Calculated properties

| Crystal | Symmetry | System | Theory | Remark | Result |
|---|---|---|---|---|---|
| In4SnC2Te | P-6m2 | - | DFT-r2SCAN | - | calculated energy gap 0.00 eV |
| Al5 Fe1 Hf1 | P4/mmm | - | rMS-RPBEl | - | formation enthalpy -0.33 eV atom⁻¹ |
| Ge2 Ir1 Pt1 Si2 | R-3m | - | MACE-MPA-0 (machine-learned potential) | - | K0 153 GPa |
| barium orthosilicate | P2_1/m | -3.6% biaxial strain parallel to (100), zero out-of-plane strain | PBEsol+D3(BJ) | doubtful | average electron effective mass 0.47 m_e |